DFT results

HSE06 gives A-type Y2O3 (P-3m1) a shear modulus (Hill average) of 49.73 GPa, a Young's modulus (Hill average) of 134.5 GPa, an elastic constant C11 of 264.2 GPa, an elastic constant C12 of 149.3 GPa, an elastic constant C13 of 99.16 GPa and an elastic constant C33 of 185.2 GPa. In the lab, Y2O3 (Ia-3) shows a shear modulus of 67 GPa and a Young's modulus of 180 GPa (ceramic, 298 K).

PET-MAD-S 1.6 (machine-learned potential) predicts that TiRh4ZnCdAl (P4/mmm) ((1,1) superlattice) has a shear modulus (Hill average) of 78.88 GPa, a Young's modulus (Hill average) of 205.8 GPa, an elastic constant C11 of 283.5 GPa, an elastic constant C12 of 99.80 GPa, an elastic constant C13 of 137.1 GPa and an elastic constant C33 of 262.5 GPa.

PET-OMAD-S (machine-learned potential) gives Zr2PdAuGa2 (P-6m2) ((1,1) superlattice) a shear modulus (Hill average) of 48.16 GPa, a Young's modulus (Hill average) of 128.2 GPa, a highest zone-centre vibration of the computed cell of 223.2 cm⁻¹, a Poisson's ratio (Hill average) of 0.331, a longitudinal speed of sound in a polycrystal of 4.349 km/s and a transverse speed of sound in a polycrystal of 2.188 km/s.

EAM (force field) gives Pd2Pt2NiCu3 (P4/mmm) (2 + 2 superlattice) a shear modulus (Hill average) of 49.13 GPa, a Young's modulus (Hill average) of 134.4 GPa, an elastic constant C11 of 214.7 GPa, an elastic constant C12 of 147.9 GPa, an elastic constant C13 of 152.9 GPa and an elastic constant C33 of 188.2 GPa.

MACE-MPA-0 (machine-learned potential) gives Zn2Ga2O5 (R3m) a shear modulus (Hill average) of 46.49 GPa, a Young's modulus (Hill average) of 126.8 GPa, an elastic constant C11 of 217.7 GPa, an elastic constant C12 of 150.0 GPa, an elastic constant C13 of 99.60 GPa and an elastic constant C33 of 262.0 GPa.

SevenNet-0 (machine-learned potential) predicts that ZrVCN (Pmma) has a shear modulus (Hill average) of 100.7 GPa, a Young's modulus (Hill average) of 269.4 GPa, a highest zone-centre vibration of the computed cell of 753.8 cm⁻¹, a Poisson's ratio (Hill average) of 0.337, a longitudinal speed of sound in a polycrystal of 7.964 km/s and a transverse speed of sound in a polycrystal of 3.948 km/s.

PET-OMat-S (machine-learned potential) gives Mg2RuIrZn2 (Amm2) ((1,1) superlattice) a shear modulus (Hill average) of 47.04 GPa, a Young's modulus (Hill average) of 124.6 GPa, a highest zone-centre vibration of the computed cell of 321.1 cm⁻¹, a Poisson's ratio (Hill average) of 0.325, a longitudinal speed of sound in a polycrystal of 4.571 km/s and a transverse speed of sound in a polycrystal of 2.329 km/s.

PET-MAD-S 1.6 (machine-learned potential) gives ZrTl3Cd3 (R3m) ((2,2) superlattice) a shear modulus (Hill average) of 25.58 GPa, a Young's modulus (Hill average) of 65.56 GPa, a Poisson's ratio (Hill average) of 0.282, a longitudinal speed of sound in a polycrystal of 2.943 km/s, a transverse speed of sound in a polycrystal of 1.623 km/s and an elastic Debye temperature of 183.1 K.

PET-MAD-S 1.6 (machine-learned potential) predicts that TaNbWAl (P4/mmm) ((2,2) superlattice) has a shear modulus (Hill average) of 73.76 GPa, a Young's modulus (Hill average) of 193.0 GPa, an elastic constant C11 of 249.0 GPa, an elastic constant C12 of 128.5 GPa, an elastic constant C13 of 127.5 GPa and an elastic constant C33 of 243.9 GPa.

PET-MAD-S 1.6 (machine-learned potential) predicts that Nb2V2Pt (P2/c) ((2,2) superlattice) has a shear modulus (Hill average) of 53.81 GPa, a Young's modulus (Hill average) of 146.0 GPa, a Poisson's ratio (Hill average) of 0.357, a longitudinal speed of sound in a polycrystal of 4.851 km/s, a transverse speed of sound in a polycrystal of 2.288 km/s and an elastic Debye temperature of 306.8 K.

PET-OMat-S (machine-learned potential) predicts that Ba2Cu2AsSb (Pmma) has a shear modulus (Hill average) of 30.69 GPa, a Young's modulus (Hill average) of 76.11 GPa, a highest zone-centre vibration of the computed cell of 176.4 cm⁻¹, a Poisson's ratio (Hill average) of 0.240, a longitudinal speed of sound in a polycrystal of 3.871 km/s and a transverse speed of sound in a polycrystal of 2.265 km/s.

MACE-MPA-0 (machine-learned potential) predicts that Y2Ir3Ga (R-3m) has a shear modulus (Hill average) of 49.05 GPa, a Young's modulus (Hill average) of 132.9 GPa, an elastic constant C11 of 231.6 GPa, an elastic constant C12 of 107.6 GPa, an elastic constant C13 of 111.8 GPa and an elastic constant C33 of 246.4 GPa.

PET-OMat-S (machine-learned potential) gives VPt4 (I4/m) a shear modulus (Hill average) of 82.10 GPa, a Young's modulus (Hill average) of 220.5 GPa, an elastic constant C11 of 331.6 GPa, an elastic constant C12 of 161.7 GPa, an elastic constant C13 of 203.3 GPa and an elastic constant C33 of 306.1 GPa.

SevenNet-l3i5 (machine-learned potential) gives La2NiCuAs2 (P-6m2) a shear modulus (Hill average) of 28.70 GPa, a Young's modulus (Hill average) of 77.16 GPa, an elastic constant C11 of 131.6 GPa, an elastic constant C12 of 75.78 GPa, an elastic constant C13 of 60.75 GPa and an elastic constant C33 of 99.68 GPa.

PET-OMat-S (machine-learned potential) predicts that Fe3AlGe2 (P4/mmm) has a shear modulus (Hill average) of 77.64 GPa, a Young's modulus (Hill average) of 203.2 GPa, an elastic constant C11 of 304.7 GPa, an elastic constant C12 of 114.2 GPa, an elastic constant C13 of 111.5 GPa and an elastic constant C33 of 307.7 GPa.

SevenNet-l3i5 (machine-learned potential) gives Ru2P2SeS (P-1) ((4,4) superlattice) a shear modulus (Hill average) of 63.22 GPa, a Young's modulus (Hill average) of 166.3 GPa, a Poisson's ratio (Hill average) of 0.316, a longitudinal speed of sound in a polycrystal of 6.004 km/s, a transverse speed of sound in a polycrystal of 3.117 km/s and an elastic Debye temperature of 412.6 K.

SevenNet-l3i5 (machine-learned potential) predicts that Al2Ga2Se3STe2 (Cm) ((1,1) superlattice) has a shear modulus (Hill average) of 11.91 GPa, a Young's modulus (Hill average) of 30.65 GPa, a highest zone-centre vibration of the computed cell of 407.5 cm⁻¹, a Poisson's ratio (Hill average) of 0.286, a longitudinal speed of sound in a polycrystal of 3.132 km/s and a transverse speed of sound in a polycrystal of 1.714 km/s.

SevenNet-0 (machine-learned potential) gives Ti3SnN (Cmcm) a shear modulus (Hill average) of 44.13 GPa, a Young's modulus (Hill average) of 119.5 GPa, a highest zone-centre vibration of the computed cell of 469.9 cm⁻¹, a Poisson's ratio (Hill average) of 0.354, a longitudinal speed of sound in a polycrystal of 5.704 km/s and a transverse speed of sound in a polycrystal of 2.709 km/s.

PET-OMat-S (machine-learned potential) gives Hf4Ga2BC (R3m) ((1,1) superlattice) a shear modulus (Hill average) of 67.43 GPa, a Young's modulus (Hill average) of 170.0 GPa, an elastic constant C11 of 217.8 GPa, an elastic constant C12 of 77.22 GPa, an elastic constant C13 of 71.06 GPa and an elastic constant C33 of 192.7 GPa.

SevenNet-l3i5 (machine-learned potential) predicts that Hf2ZrTiN2 (Pm) ((1,1) superlattice) has a shear modulus (Hill average) of 58.51 GPa, a Young's modulus (Hill average) of 157.8 GPa, a highest zone-centre vibration of the computed cell of 469.1 cm⁻¹, a Poisson's ratio (Hill average) of 0.348, a longitudinal speed of sound in a polycrystal of 5.114 km/s and a transverse speed of sound in a polycrystal of 2.469 km/s.

EAM (force field) gives MoWFe6 (C2/m) (2 + 2 superlattice) a shear modulus (Hill average) of 90.85 GPa, a Young's modulus (Hill average) of 237.9 GPa, a Poisson's ratio (Hill average) of 0.310, a longitudinal speed of sound in a polycrystal of 5.686 km/s, a transverse speed of sound in a polycrystal of 2.986 km/s and an elastic Debye temperature of 428.1 K.

SevenNet-l3i5 (machine-learned potential) gives CaCo2SiGe (I4mm) a shear modulus (Hill average) of 46.92 GPa, a Young's modulus (Hill average) of 121.8 GPa, an elastic constant C11 of 166.5 GPa, an elastic constant C12 of 64.30 GPa, an elastic constant C13 of 77.47 GPa and an elastic constant C33 of 134.7 GPa.

SevenNet-0 (machine-learned potential) predicts that AuCuCoSn (Pmmm) has a shear modulus (Hill average) of 17.15 GPa, a Young's modulus (Hill average) of 49.12 GPa, a highest zone-centre vibration of the computed cell of 168.1 cm⁻¹, a Poisson's ratio (Hill average) of 0.432, a longitudinal speed of sound in a polycrystal of 3.502 km/s and a transverse speed of sound in a polycrystal of 1.214 km/s.

SevenNet-l3i5 (machine-learned potential) predicts that CsAg2I2Br (Cmcm) has a shear modulus (Hill average) of 3.38 GPa, a Young's modulus (Hill average) of 8.64 GPa, a highest zone-centre vibration of the computed cell of 142.8 cm⁻¹, a Poisson's ratio (Hill average) of 0.277, a longitudinal speed of sound in a polycrystal of 1.577 km/s and a transverse speed of sound in a polycrystal of 0.876 km/s.

PBEsol gives RbZnAs (P63/mmc) a shear modulus (Hill average) of 23.53 GPa, a Young's modulus (Hill average) of 57.37 GPa, an elastic constant C11 of 97.28 GPa, an elastic constant C12 of 28.90 GPa, an elastic constant C13 of 9.19 GPa and an elastic constant C33 of 45.48 GPa.

PET-OMat-S (machine-learned potential) gives MgCrN2 (P6_3/mmc) a shear modulus (Hill average) of 184.8 GPa, a Young's modulus (Hill average) of 441.4 GPa, an elastic constant C11 of 514.8 GPa, an elastic constant C12 of 168.6 GPa, an elastic constant C13 of 74.19 GPa and an elastic constant C33 of 507.7 GPa.

MACE-MPA-0 (machine-learned potential) gives Li2TaNbFe2Sn2 (P-4m2) (1 + 1 superlattice) a shear modulus (Hill average) of 87.98 GPa, a Young's modulus (Hill average) of 226.2 GPa, a Poisson's ratio (Hill average) of 0.286, a longitudinal speed of sound in a polycrystal of 5.602 km/s, a transverse speed of sound in a polycrystal of 3.068 km/s and an elastic Debye temperature of 421.1 K.

PET-OMat-S (machine-learned potential) gives Sc4Fe4Si3Ge (Pm) a shear modulus (Hill average) of 61.68 GPa, a Young's modulus (Hill average) of 160.2 GPa, a highest zone-centre vibration of the computed cell of 380.6 cm⁻¹, a Poisson's ratio (Hill average) of 0.299, a longitudinal speed of sound in a polycrystal of 6.437 km/s and a transverse speed of sound in a polycrystal of 3.447 km/s.

PET-MAD-S 1.6 (machine-learned potential) predicts that Hf4InGaC2 (P-3m1) (3 + 3 superlattice) has a shear modulus (Hill average) of 91.23 GPa, a Young's modulus (Hill average) of 219.1 GPa, a Poisson's ratio (Hill average) of 0.201, a longitudinal speed of sound in a polycrystal of 4.623 km/s, a transverse speed of sound in a polycrystal of 2.829 km/s and an elastic Debye temperature of 363.1 K.

MACE-MPA-0 (machine-learned potential) predicts that MgCo2Zn3Sn2 (P3m1) has a shear modulus (Hill average) of 37.38 GPa, a Young's modulus (Hill average) of 99.69 GPa, an elastic constant C11 of 173.6 GPa, an elastic constant C12 of 111.9 GPa, an elastic constant C13 of 49.81 GPa and an elastic constant C33 of 148.5 GPa.

SevenNet-0 (machine-learned potential) predicts that TaIr5 (Cmmm) has a shear modulus (Hill average) of 60.15 GPa, a Young's modulus (Hill average) of 170.3 GPa, a highest zone-centre vibration of the computed cell of 152.6 cm⁻¹, a Poisson's ratio (Hill average) of 0.416, a longitudinal speed of sound in a polycrystal of 4.460 km/s and a transverse speed of sound in a polycrystal of 1.691 km/s.

MACE-MPA-0 (machine-learned potential) gives MoWPt2Pd2 (Pmm2) ((1,1) superlattice) a shear modulus (Hill average) of 123.9 GPa, a Young's modulus (Hill average) of 322.5 GPa, a Poisson's ratio (Hill average) of 0.301, a longitudinal speed of sound in a polycrystal of 5.229 km/s, a transverse speed of sound in a polycrystal of 2.789 km/s and an elastic Debye temperature of 373.4 K.